Computed values

WC gives InScN2 (P3m1) (remark: doubtful) an orientationally averaged effective hole mass (harmonic average) of 0.584 mₑ.
DFT (PBEsol) predicts that Na2Be3S4 (No. 187) (under biaxial strain of -1.2% in the (0001) plane) (remark: doubtful) has an orientationally averaged effective hole mass (harmonic average) of 0.693 mₑ.
r2SCAN meta-GGA gives Sr2HfZrO6 (Pmm2) (on the lattice of Sr2HfTiO6) (remark: doubtful) an orientationally averaged effective hole mass (harmonic average) of 1.207 mₑ.
optB88-vdW gives In2GaAl2P5 (No. 8) (under biaxial strain of +0.75% in the (100) plane) an orientationally averaged effective hole mass (harmonic average) of 0.267 mₑ.